Calculated properties

Compound  Symmetry  System  Method  Remark  Result
AlCuCoV  P4mm  (110) surface, slab thickness = 5.9 Å  GGA-PBE  -  average nearest-neighbor distance 2.400 Å; film thickness (nucleus to nucleus) 4.381 Å; smallest interatomic separation 2.279 Å
In2PSb  P3m1  (11-20) surface, 13.3 Å film  GGA-PBE  -  average nearest-neighbor distance 2.639 Å; film thickness (nucleus to nucleus) 12.21 Å; smallest interatomic separation 2.528 Å
Ru₂NbTi  P4/mmm  (110) surface, slab thickness = 4.3 Å  GGA-PBEsol  -  average nearest-neighbor distance 2.545 Å; film thickness (nucleus to nucleus) 2.227 Å; smallest interatomic separation 2.536 Å
ordered Mo₀.₇₅W₀.₂₅Si₂  Immm  (010) surface, slab thickness = 7.9 Å  GGA-PBE  -  average nearest-neighbor distance 2.541 Å; film thickness (nucleus to nucleus) 6.333 Å; smallest interatomic separation 2.526 Å
TiNb  Cmmm  (100) surface, slab thickness = 9.7 Å  GGA-PBEsol  -  average nearest-neighbor distance 2.724 Å; film thickness (nucleus to nucleus) 7.823 Å; smallest interatomic separation 2.694 Å
Cs₂TeCl₆  Fm-3m  (111) surface, slab thickness = 11.6 Å  DFT-LDA  -  average nearest-neighbor distance 2.752 Å; film thickness (nucleus to nucleus) 8.719 Å
ordered Hf₀.₅Zr₀.₅  R-3m  (10-10) surface, slab thickness = 6.4 Å  GGA-PBE  -  average nearest-neighbor distance 3.005 Å; film thickness (nucleus to nucleus) 5.172 Å; smallest interatomic separation 2.961 Å
arsenopyrite (FeAsS)  -  (010) surface, slab thickness = 14.0 Å  GGA-PBEsol  doubtful  average nearest-neighbor distance 2.200 Å; film thickness (nucleus to nucleus) 12.74 Å; smallest interatomic separation 2.076 Å
PdNiGe2  -  (100) film, about 9 Å thick (on the ordered crystal's own axes), with Pt for the outermost Ni  GGA-PBEsol  -  average nearest-neighbor distance 2.425 Å; out-of-plane distance between the outermost atoms 7.305 Å; distance from a substituent to the closest unsubstituted atom of the slab 2.417 Å
HgSb₄  P2₁/c  (001) surface, slab thickness = 19.1 Å  GGA-PBE  -  average nearest-neighbor distance 2.843 Å; film thickness (nucleus to nucleus) 16.82 Å; smallest interatomic separation 2.810 Å
ordered Sc₀.₅Al₀.₅N  R3m  (11-20) surface, slab thickness = 6.5 Å  DFT-LDA  -  average nearest-neighbor distance 1.880 Å; film thickness (nucleus to nucleus) 5.085 Å; smallest interatomic separation 1.806 Å
SnBa₂  Pnma  (010) surface, slab thickness = 11.4 Å  GGA-PBE  -  average nearest-neighbor distance 3.475 Å; film thickness (nucleus to nucleus) 9.334 Å; smallest interatomic separation 3.417 Å